Simulation summary

We ran rev-vdW-DF2 on NH2 adsorbed on Ru(0001) and found that its minimum adsorbate–surface N–Ru distance is 2.11 Å and its d(N–H) in the adsorbate is 1.02 Å.